First-principles data

Compound  Method  Remark  Result
the reaction CNH* → CN* + H* on Ru(10-15)  harmonic transition-state theory on optB88-vdW//rev-vdW-DF2  the same calculation in rev-vdW-DF2 missed its lab check on barriers  log10 of the forward rate constant in s⁻¹ (200 °C) 2.7; log10 of the forward rate constant in s⁻¹ (300 °C) 4.6; log10 of the forward rate constant in s⁻¹ (400 °C) 5.9; log10 of the backward rate constant in s⁻¹ (300 °C, per site at unit coverages) 1.4
decomposition of SiCl$_2$F* into SiClF* and Cl* over Ni/Si-terminated NiSi(010) (lattice constants ordered b < a < c)  harmonic transition-state theory on r2SCAN+rVV10//rev-vdW-DF2  the same calculation in rev-vdW-DF2 missed its lab check on barriers  log10 of the forward rate constant in s⁻¹ (200 °C) 11.5; log10 of the forward rate constant in s⁻¹ (300 °C) 11.6; log10 of the forward rate constant in s⁻¹ (400 °C) 11.7; log10 of the backward rate constant in s⁻¹ (300 °C, per site at unit coverages) 4.8
reaction Mo(EtCp)* → Mo* + (EtCp)* on Mo(110)  harmonic transition-state theory on optB88-vdW//rev-vdW-DF2  the same calculation in rev-vdW-DF2 missed its lab check on barriers  log10 of the forward rate constant in s⁻¹ (200 °C) 10.6; log10 of the forward rate constant in s⁻¹ (300 °C) 11.0; log10 of the forward rate constant in s⁻¹ (400 °C) 11.3; log10 of the backward rate constant in s⁻¹ (300 °C, per site at unit coverages) 10.2
CH$_3$N(CH$_2$)CHC(CH$_2$)O* → CH$_3$NCHC(CH$_2$)O* + CH$_2$* on Ni-terminated δ-Ni$_2$Si(100) (b < a < c)  harmonic transition-state theory on optB88-vdW//rev-vdW-DF2  the same calculation in rev-vdW-DF2 missed its lab check on barriers  log10 of the forward rate constant in s⁻¹ (200 °C) 1.8; log10 of the forward rate constant in s⁻¹ (300 °C) 3.8; log10 of the forward rate constant in s⁻¹ (400 °C) 5.2; log10 of the backward rate constant in s⁻¹ (300 °C, per site at unit coverages) 2.1
the reaction Al(CH3CH(CH2)CH3)3* → Al(CH3CH(CH2)CH3)2* + CH3CH(CH2)CH3* on Al-terminated Al3Ti(110)  harmonic transition-state theory on RPBE//rev-vdW-DF2  the reactant is unbound in this method, so this means little  log10 of the forward rate constant in s⁻¹ (200 °C) 11.9; log10 of the forward rate constant in s⁻¹ (300 °C) 12.0; log10 of the forward rate constant in s⁻¹ (400 °C) 12.1
the reaction CH3CHCH* → CH3CCH* + H* on Mo/Si-terminated tetragonal MoSi2(110)  harmonic transition-state theory on r2SCAN+rVV10//rev-vdW-DF2  the same calculation in rev-vdW-DF2 missed its lab check on barriers  log10 of the forward rate constant in s⁻¹ (200 °C) 11.6; log10 of the forward rate constant in s⁻¹ (300 °C) 11.8; log10 of the forward rate constant in s⁻¹ (400 °C) 11.9; log10 of the backward rate constant in s⁻¹ (300 °C, per site at unit coverages) 6.5
the reaction N2H4* + F* → NH2NH* + HF* on Ir(211)  harmonic transition-state theory on rev-vdW-DF2  this method missed its lab check on barriers  log10 of the forward rate constant in s⁻¹ (200 °C, per site at unit coverages) 10.4; log10 of the forward rate constant in s⁻¹ (300 °C, per site at unit coverages) 10.7; log10 of the forward rate constant in s⁻¹ (400 °C, per site at unit coverages) 11.0; log10 of the backward rate constant in s⁻¹ (300 °C, per site at unit coverages) 12.3
the reaction Rh(C2H4)2* → Rh(C2H4)* + C2H4* on Rh(111)  harmonic transition-state theory on rev-vdW-DF2  this method missed its lab check on barriers  log10 of the forward rate constant in s⁻¹ (200 °C) 11.3; log10 of the forward rate constant in s⁻¹ (300 °C) 11.4; log10 of the forward rate constant in s⁻¹ (400 °C) 11.5; log10 of the backward rate constant in s⁻¹ (300 °C, per site at unit coverages) 10.2